Calculated properties

r²SCAN+rVV10 gives an inhibitor layer of butanoic acid (bound by nPrCOOH + NH2* → C4H7O2* + NH3) on a-Si3N4 with 4.3 NH2/nm² and 4.3 NH/nm² (surface cell area 1.16 nm², 0.9 molecules nm⁻²) (remark: one patch of a glass that a learned potential made; the slab has a lower form) a fractional coverage based on van der Waals radii of 0.24, a maximum pinhole diameter of 8.4 Å and a mean h_top of the molecules, measured from the surface of 3.5 Å.

r²SCAN+rVV10 predicts that an inhibitor layer of hexanethiol (bound by HexSH + OH* → C6H13S* + H2O) on amorphous SiO2 surface bearing 4.1 OH groups per nm² (surface cell area 1.45 nm², 0.7 molecules nm⁻²) (remark: one patch of a glass that a learned potential made; the slab has a lower form; this layer may not form) has a fractional coverage based on van der Waals radii of 0.32, a maximum pinhole diameter of 7.5 Å and a mean h_top of the molecules, measured from the surface of 1.1 Å.

r²SCAN+rVV10 gives an inhibitor layer of diethyl disulfide (bound by Et2S2 → 2 C2H5S*) on clean TiN (100) facet (surface cell area 1.78 nm², 0.6 molecules nm⁻²) a fractional coverage based on van der Waals radii of 0.25, a maximum pinhole diameter of 9.1 Å and a mean h_top of the molecules, measured from the surface of 4.6 Å.

r²SCAN+rVV10 predicts that an inhibitor layer of N,N-dimethylaniline (bound by PhNMe2 → C8H10N* + ½ H2) on bare Ru(0001) slab (surface cell area 1.57 nm², 0.6 molecules nm⁻²) has a fractional coverage based on van der Waals radii of 0.32, a maximum pinhole diameter of 7.3 Å and a mean h_top of the molecules, measured from the surface of 4.1 Å.

r²SCAN+rVV10 gives an inhibitor layer of aniline (bound by aniline → C6H6N* + H*) on clean amorphous HfO2 (surface cell area 1.19 nm², 0.8 molecules nm⁻²) (remark: one patch of a glass that a learned potential made) a fractional coverage based on van der Waals radii of 0.28, a maximum pinhole diameter of 8.8 Å and a mean h_top of the molecules, measured from the surface of 4.2 Å.

r²SCAN+rVV10 predicts that an inhibitor layer of aniline (bound by aniline → C6H6N* + H*, opening a bond of the surface) on Si0.5Ge0.5(100)-(2×1):H (1 H per dimer atom) (surface cell area 1.22 nm², 0.8 molecules nm⁻²) (remark: this layer may not form) has a fractional coverage based on van der Waals radii of 0.29, a maximum pinhole diameter of 8.2 Å and a mean h_top of the molecules, measured from the surface of 4.9 Å.

r²SCAN+rVV10 predicts that an inhibitor layer of (dimethylamino)trimethylsilane (bound by SiMe3(NMe2) + H* → SiC3H9* + C2H7N) on native copper oxide modeled as Cu2O(100) with 5.6 bridging OH nm⁻² (surface cell area 1.43 nm², 0.7 molecules nm⁻²) has a fractional coverage based on van der Waals radii of 0.23, a maximum pinhole diameter of 9.9 Å and a mean h_top of the molecules, measured from the surface of 3.3 Å.

r²SCAN+rVV10 gives an inhibitor layer of (dimethylamino)trimethylsilane (bound by SiMe3(NMe2) → SiC5H14N* + H*) on clean (111) face of CoSi2 exposing a Si-Co-Si triple layer (surface cell area 1.10 nm², 0.9 molecules nm⁻²) a fractional coverage based on van der Waals radii of 0.37, a maximum pinhole diameter of 5.4 Å and a mean h_top of the molecules, measured from the surface of 6.4 Å.

r²SCAN+rVV10 gives an inhibitor layer of (diethylamino)trimethylsilane (bound by SiMe3(NEt2) → C4H10N* + SiC3H9*) on bare Mo(110) slab (surface cell area 1.54 nm², 0.7 molecules nm⁻²) a fractional coverage based on van der Waals radii of 0.41, a maximum pinhole diameter of 7.2 Å and a mean h_top of the molecules, measured from the surface of 4.5 Å.

r²SCAN+rVV10 gives an inhibitor layer of butylsilane (bound by SiH3(nBu) → SiC4H11* + ½ H2) on bare W(110) slab (surface cell area 1.48 nm², 0.7 molecules nm⁻²) a fractional coverage based on van der Waals radii of 0.23, a maximum pinhole diameter of 8.2 Å and a mean h_top of the molecules, measured from the surface of 5.3 Å.

r²SCAN+rVV10 predicts that an inhibitor layer of acetic acid (bound by AcOH + OH* → C2H3O2* + H2O) on wurtzite CoO(0001) with 5.7 bridging OH per nm² (a model of cobalt's native oxide) (1.40 nm² cell, 0.7 molecules per nm²) has a fractional coverage based on van der Waals radii of 0.12, a maximum pinhole diameter of 10.3 Å and a mean h_top of the molecules, measured from the surface of 3.0 Å.

r²SCAN+rVV10 gives an inhibitor layer of 1-hexene (bound by BuCHCH2 → C6H11* + ½ H2) on bare Cu(111) slab (surface cell area 1.48 nm², 0.7 molecules nm⁻²) a fractional coverage based on van der Waals radii of 0.27, a maximum pinhole diameter of 8.4 Å and a mean h_top of the molecules, measured from the surface of 4.5 Å.

r²SCAN+rVV10 predicts that an inhibitor layer of octylphosphonic acid (bound by OctPO3H2 → OctPO3H2*) on amorphous Al2O3 with 7.2 OH per nm² (1.11 nm² cell, 0.9 molecules per nm²) (remark: one patch of a glass that a learned potential made; some protons have moved; the slab has a lower form) has a fractional coverage based on van der Waals radii of 0.54, a maximum pinhole diameter of 5.2 Å and a mean h_top of the molecules, measured from the surface of 4.7 Å.

r²SCAN+rVV10 predicts that an inhibitor layer of butanethiol (bound by BuSH + OH* → C4H9S* + H2O) on a-WO3 surface (4.1 OH nm⁻²) representing the native oxide of tungsten (surface cell area 1.46 nm², 0.7 molecules nm⁻²) (remark: one patch of a glass that a learned potential made; this layer may not form) has a fractional coverage based on van der Waals radii of 0.22, a maximum pinhole diameter of 8.5 Å and a mean h_top of the molecules, measured from the surface of 2.6 Å.

r²SCAN+rVV10 predicts that an inhibitor layer of pyridine (bound by pyridine + H* → C5H6N*) on amorphous TiO2 surface bearing 4.1 OH groups per nm² (surface cell area 1.46 nm², 0.7 molecules nm⁻²) (remark: one patch of a glass that a learned potential made) has a fractional coverage based on van der Waals radii of 0.23, a maximum pinhole diameter of 7.7 Å and a mean h_top of the molecules, measured from the surface of 0.2 Å.

r²SCAN+rVV10 predicts that an inhibitor layer of aniline (bound by aniline + OH* → C6H6N* + H2O) on disordered RuO2 on Ru(0001) with an OH density of 3.8 nm⁻² (ruthenium native-oxide model) (surface cell area 1.57 nm², 0.6 molecules nm⁻²) (remark: one patch of a glass that a learned potential made; sensitive to the site) has a fractional coverage based on van der Waals radii of 0.13, a maximum pinhole diameter of 10.3 Å and a mean h_top of the molecules, measured from the surface of 5.0 Å.